Simulation summary

HSE06 on r2SCAN geometries gives the (111) coherent twin boundary in aluminum arsenide (F-43m, no. 216) (rotation twin, electron density of 2×10²⁰ /cm³ in the conduction band) (remark: not checked against measurements; the cell has little or no gap) a fault energy of 14.8 mJ/m². HISS + transition-state theory with a kT/h prefactor gives a near-interface Si dangling bond with two O and one Si back-bonds at SiO<sub>2</sub> on Si(001) (model 2) (0.9 Å into the amorphous SiO2 from interface 1, total charge 0, reaction: Si-H + H2O → Si-OH + H2) (remark: one path at one site in one model; the products have a lower arrangement; not checked against measurements) a log10 of the zero-point-corrected reverse rate per second (at 125 °C) of -6.6 and a log10 of the zero-point-corrected reverse rate per second (at 400 °C) of 1.6. CCSD(T) with measured sublimation enthalpies gives the reaction RhH(PF3)4(g) + 9/4 O2(g) → Rh(s) + 4 POF3(g) + 1/2 H2O(g) a reaction enthalpy at 298 K of -11.92 eV. RPBE predicts that calcium fluoride (Fm-3m, no. 225) (fluorite, sheared on the (001) plane in the [110] direction, all other stresses relaxed to zero) (remark: not checked against measurements; in r2SCAN an instability sets in before the peak) has an engineering shear strain at the peak stress of 19.6 %. r2SCAN-D4//ωB97X-D3(BJ) gives the gas-phase dissociative ionization e⁻ + AlH3(NHMe2) → AlH2(NHMe2) + H⁺ + 2 e⁻ (remark: not checked against measurements) a thermochemical threshold energy at 0 K of 17.17 eV. r2SCAN gives interstitial Mn (Mn<sub>i</sub>) diffusion in m-zirconia (path: the lowest for long-range travel along one line, charge +3) (remark: not checked against measurements) a migration barrier of 2.69 eV. r2SCAN-D4//ωB97X-D3(BJ) predicts that the gas-phase dissociative ionization e⁻ + GeH2(AsH3) → GeH2⁺ (as loosely held pieces) + AsH3 + 2 e⁻ (remark: not checked against measurements) has a thermochemical threshold energy at 0 K of 9.72 eV. PBEsol gives the band of the symmetric Si-O stretch of O bonded to C and Si (mixed with the skeletal bend at Si bonded to C and three O; Si-C stretch of CH2 bonded to C and Si; one mode per cell) at the reacting site after the step O-H* + Si(nPr)(OMe)3 → O-Si(nPr)(OMe)2* + MeOH on amorphous SiO<sub>2</sub> surface with 4.1 OH groups per nm² (1.5 nm² surface cell) (remark: such values missed their lab check in r2SCAN+rVV10; one small patch, and a learned potential made the glass; the product may have lower forms) a harmonic wavenumber of 778 cm-1. rev-vdW-DF2 predicts that the reaction Ti(CH3)(Cp)* → Ti(Cp)* + CH3* on Al-terminated Al3Ti(110) has a Ti-C distance in the transition state (breaking bond) of 3.34 Å, a magnitude of the transition state's imaginary frequency (rigid slab) of 90 cm-1, a net Bader charge on the adsorbate in the transition state of -0.14 e and a zero-point correction to the forward barrier of 0.01 eV. r2SCAN gives P21/c-HfO<sub>2</sub> (in-plane cell vectors of the polar phase's (101) plane scaled by +1% biaxial strain, own orientation of lowest energy) (remark: not checked against measurements; the monoclinic phase is strongly distorted; functionals disagree widely) a mean static permittivity (at fixed strain) of 29.3, a static permittivity normal to the film (at fixed strain, with its long axis at about 45° to the film's normal, its twofold axis in the film's plane and the normal within its acute angle) of 22.4, a lowest principal static permittivity (at fixed strain) of 17.5, a middle principal static permittivity (at fixed strain) of 27.3 and a highest principal static permittivity (at fixed strain) of 43.2. r2SCAN + SOC predicts that LaPt<sub>5</sub> (P6/mmm, no. 191) (DFT-r2SCAN optimised crystal structure) has a product ρλ of resistivity and mean free path (constant mean free path, along a) of 18.1 ×10⁻¹⁶ Ω m², a product ρλ of resistivity and mean free path (constant mean free path, along c) of 8.22 ×10⁻¹⁶ Ω m² and a product ρλ of resistivity and mean free path (constant mean free path, from the conductivity's mean over directions) of 12.9 ×10⁻¹⁶ Ω m². transition-state theory on rev-vdW-DF2//r2SCAN+rVV10 gives the reaction HfCp2Cl2 → Hf(C5H5)2Cl* + Cl* (HfCp2Cl2 = dichlorobis(cyclopentadienyl)hafnium) at a full inhibitor layer of aniline (bound by aniline → C6H6N* + ½ H2; 2.0 per nm²), less one molecule per cell, on bare W(110) (1.48 nm² cell, gas at 10 Pa) (remark: not checked against measurements; with estimated vibrations) a Arrhenius activation energy of the reaction from the adsorbed state (250 °C) of 0.28 eV, a log10 of the rate constant of the reaction from the adsorbed state in s⁻¹ (250 °C) of 10.4, a log10 of the reverse rate constant in s⁻¹ (250 °C) of 7.7 and a log10 of the forward rate per site in s⁻¹, ignoring the reverse reaction (250 °C) of 4.1. ωB97X-D3(BJ) gives gaseous NbO2⁺ (singlet, cation of: niobium dioxide) a zero-point energy of 0.161 eV. RPBE predicts that Ti grown pseudomorphically on Re(0001) (remark: the same calculation in r2SCAN+rVV10 missed its lab check on wetting) has an energy per atom to add monolayer 1 from the unstrained bulk metal (negative if it wets) of -0.23 eV, an energy per atom to add monolayer 2 from the unstrained bulk metal of 0.13 eV, an energy per atom to add monolayer 3 from the unstrained bulk metal of 0.13 eV, a change in surface energy from the first monolayer, against the bulk metal of -0.55 J/m², a binding energy per atom of the first monolayer against free atoms (positive if bound) of 5.04 eV and an energy per atom to bury the first monolayer under the substrate's top layer of 0.04 eV. LAK on r2SCAN geometries predicts that an O atom (bonded to 1 In and 2 Ga; 3.95 Å from the defect) at an O vacancy holding two H (charge 0; as two H on metals; the missing O was bonded to 2 In and 1 Ga; nearest metals In at 1.8 Å, Ga at 1.8 Å, In at 2.3 Å, Ga at 3.1 Å and Ga at 3.2 Å) in a-InGaZnO (In:Ga:Zn = 1:3:2) (remark: such values missed their lab check; a learned potential made the glass) has a quadrupole coupling C_Q of ¹⁷O of 4.94 MHz. ωB97M-V//ωB97X-D3(BJ) gives the gas-phase dissociation SiMe2(OSiH3)⁻ → SiMe(OSiH3) + CH3⁻ (remark: not checked against measurements) a dissociation energy at 0 K of 3.40 eV.